Calculated properties

- monoclinic Ca1 Ge1 O5 Ti1 in C2/c, #15: DFT (r2SCAN) V/N 12 Å3/atom
- CaHfN2 in P43212, neutral N vacancy: DFT (r2SCAN) change in total cell magnetization due to one vacancy 0.00 μ_B